Computed values

We ran scalar-relativistic r2SCAN on a neutral Al atom interacting with a neutral Se atom in vacuum (lowest electronic state identified) (remark: the basis may hold a barely bound electron too tightly) and found that its highest occupied molecular orbital energy at a separation of 0.6 Å is -0.99 eV. When an isolated pair of neutral Fe and Cu atoms (lowest electronic state found) is calculated with scalar-relativistic r2SCAN, the highest occupied molecular orbital energy at a separation of 0.25 Å is -6.60 eV, the highest occupied molecular orbital energy at a separation of 0.3 Å is -4.46 eV, the highest occupied molecular orbital energy at a separation of 0.35 Å is -3.97 eV, the highest occupied molecular orbital energy at a separation of 0.4 Å is -5.74 eV, the highest occupied molecular orbital energy at a separation of 0.45 Å is -5.02 eV and the highest occupied molecular orbital energy at a separation of 0.5 Å is -4.68 eV. When a neutral Si atom interacting with a neutral Ag atom in vacuum (lowest electronic state identified) is calculated with scalar-relativistic r2SCAN, the highest occupied molecular orbital energy at a separation of 1.1 Å is -5.32 eV, the highest occupied molecular orbital energy at a separation of 1.2 Å is -5.10 eV, the highest occupied molecular orbital energy at a separation of 1.3 Å is -4.96 eV, the highest occupied molecular orbital energy at a separation of 1.4 Å is -4.87 eV, the highest occupied molecular orbital energy at a separation of 1.5 Å is -4.80 eV and the highest occupied molecular orbital energy at a separation of 1.6 Å is -4.66 eV. We ran scalar-relativistic r2SCAN on a neutral Li atom interacting with a neutral C atom in vacuum (lowest electronic state identified) and found that its highest occupied molecular orbital energy at a separation of 0.05 Å is -10.74 eV, its highest occupied molecular orbital energy at a separation of 0.07 Å is -10.53 eV, its highest occupied molecular orbital energy at a separation of 0.1 Å is -10.06 eV, its highest occupied molecular orbital energy at a separation of 0.125 Å is -9.67 eV, its highest occupied molecular orbital energy at a separation of 0.15 Å is -9.35 eV and its highest occupied molecular orbital energy at a separation of 0.2 Å is -8.99 eV. We ran scalar-relativistic r2SCAN on an isolated pair of neutral Ne and Rh atoms (lowest electronic state found) and found that its highest occupied molecular orbital energy at a separation of 1.8 Å is -3.95 eV, its highest occupied molecular orbital energy at a separation of 2 Å is -4.25 eV, its highest occupied molecular orbital energy at a separation of 2.2 Å is -4.47 eV, its highest occupied molecular orbital energy at a separation of 2.4 Å is -4.62 eV, its highest occupied molecular orbital energy at a separation of 2.6 Å is -4.73 eV and its highest occupied molecular orbital energy at a separation of 2.8 Å is -4.80 eV. We ran scalar-relativistic r2SCAN on an isolated pair of neutral Si and Pt atoms (lowest electronic state found) and found that its highest occupied molecular orbital energy at a separation of 1.2 Å is -4.27 eV, its highest occupied molecular orbital energy at a separation of 1.3 Å is -4.69 eV, its highest occupied molecular orbital energy at a separation of 1.4 Å is -4.98 eV, its highest occupied molecular orbital energy at a separation of 1.5 Å is -5.18 eV, its highest occupied molecular orbital energy at a separation of 1.6 Å is -5.34 eV and its highest occupied molecular orbital energy at a separation of 1.8 Å is -5.51 eV. We ran scalar-relativistic r2SCAN on an isolated pair of neutral Na and Co atoms (lowest electronic state found) and found that its highest occupied molecular orbital energy at a separation of 1.6 Å is -3.94 eV, its highest occupied molecular orbital energy at a separation of 1.8 Å is -3.61 eV, its highest occupied molecular orbital energy at a separation of 2 Å is -3.27 eV and its highest occupied molecular orbital energy at a separation of 2.2 Å is -3.00 eV. We ran scalar-relativistic r2SCAN on an isolated pair of neutral He and Ag atoms (lowest electronic state found) and found that its highest occupied molecular orbital energy at a separation of 1.3 Å is -3.99 eV, its highest occupied molecular orbital energy at a separation of 1.4 Å is -4.05 eV, its highest occupied molecular orbital energy at a separation of 1.5 Å is -4.12 eV, its highest occupied molecular orbital energy at a separation of 1.6 Å is -4.19 eV, its highest occupied molecular orbital energy at a separation of 1.8 Å is -4.35 eV and its highest occupied molecular orbital energy at a separation of 2 Å is -4.50 eV. We ran scalar-relativistic r2SCAN on an isolated pair of neutral S and Sn atoms (lowest electronic state found) and found that its highest occupied molecular orbital energy at a separation of 1.2 Å is -4.28 eV, its highest occupied molecular orbital energy at a separation of 1.3 Å is -4.61 eV, its highest occupied molecular orbital energy at a separation of 1.4 Å is -4.96 eV, its highest occupied molecular orbital energy at a separation of 1.5 Å is -5.31 eV, its highest occupied molecular orbital energy at a separation of 1.6 Å is -5.63 eV and its highest occupied molecular orbital energy at a separation of 1.8 Å is -6.17 eV. We ran scalar-relativistic r2SCAN on an isolated pair of neutral Ag and Cs atoms (lowest electronic state found) and found that its highest occupied molecular orbital energy at a separation of 0.35 Å is -5.70 eV, its highest occupied molecular orbital energy at a separation of 0.4 Å is -5.46 eV, its highest occupied molecular orbital energy at a separation of 0.45 Å is -4.58 eV, its highest occupied molecular orbital energy at a separation of 0.5 Å is -4.29 eV, its highest occupied molecular orbital energy at a separation of 0.6 Å is -4.39 eV and its highest occupied molecular orbital energy at a separation of 0.7 Å is -3.76 eV. When a neutral Sc atom interacting with a neutral Sr atom in vacuum (lowest electronic state identified) is calculated with scalar-relativistic r2SCAN, the highest occupied molecular orbital energy at a separation of 0.25 Å is -3.06 eV, the highest occupied molecular orbital energy at a separation of 0.3 Å is -3.80 eV, the highest occupied molecular orbital energy at a separation of 0.35 Å is -3.92 eV, the highest occupied molecular orbital energy at a separation of 0.4 Å is -2.49 eV, the highest occupied molecular orbital energy at a separation of 0.45 Å is -2.50 eV and the highest occupied molecular orbital energy at a separation of 0.5 Å is -2.62 eV. We ran scalar-relativistic r2SCAN on a neutral H atom interacting with a neutral Ir atom in vacuum (lowest electronic state identified) and found that its highest occupied molecular orbital energy at a separation of 0.3 Å is -5.72 eV, its highest occupied molecular orbital energy at a separation of 0.35 Å is -5.55 eV, its highest occupied molecular orbital energy at a separation of 0.4 Å is -5.35 eV, its highest occupied molecular orbital energy at a separation of 0.45 Å is -5.17 eV, its highest occupied molecular orbital energy at a separation of 0.5 Å is -5.01 eV and its highest occupied molecular orbital energy at a separation of 0.6 Å is -6.50 eV. When a neutral Sr atom interacting with a neutral Rh atom in vacuum (lowest electronic state identified) is calculated with scalar-relativistic r2SCAN, the highest occupied molecular orbital energy at a separation of 1.3 Å is -2.81 eV, the highest occupied molecular orbital energy at a separation of 1.4 Å is -2.79 eV, the highest occupied molecular orbital energy at a separation of 1.5 Å is -2.82 eV, the highest occupied molecular orbital energy at a separation of 1.6 Å is -2.89 eV, the highest occupied molecular orbital energy at a separation of 1.8 Å is -3.09 eV and the highest occupied molecular orbital energy at a separation of 2 Å is -3.30 eV. When a neutral Mg atom interacting with a neutral Os atom in vacuum (lowest electronic state identified) is calculated with scalar-relativistic r2SCAN, the highest occupied molecular orbital energy at a separation of 2 Å is -3.98 eV, the highest occupied molecular orbital energy at a separation of 2.2 Å is -4.11 eV and the highest occupied molecular orbital energy at a separation of 2.4 Å is -4.27 eV. We ran scalar-relativistic r2SCAN on a neutral Ga atom interacting with a neutral Bi atom in vacuum (lowest electronic state identified) and found that its highest occupied molecular orbital energy at a separation of 0.35 Å is -3.49 eV, its highest occupied molecular orbital energy at a separation of 0.4 Å is -5.10 eV, its highest occupied molecular orbital energy at a separation of 0.45 Å is -2.84 eV, its highest occupied molecular orbital energy at a separation of 0.5 Å is -1.75 eV, its highest occupied molecular orbital energy at a separation of 0.6 Å is -2.53 eV and its highest occupied molecular orbital energy at a separation of 0.7 Å is -2.46 eV. We ran scalar-relativistic r2SCAN on a neutral Nb atom interacting with a neutral Te atom in vacuum (lowest electronic state identified) and found that its highest occupied molecular orbital energy at a separation of 0.8 Å is -3.61 eV, its highest occupied molecular orbital energy at a separation of 0.9 Å is -3.65 eV, its highest occupied molecular orbital energy at a separation of 1 Å is -3.66 eV, its highest occupied molecular orbital energy at a separation of 1.1 Å is -3.68 eV, its highest occupied molecular orbital energy at a separation of 1.2 Å is -3.78 eV and its highest occupied molecular orbital energy at a separation of 1.3 Å is -3.69 eV.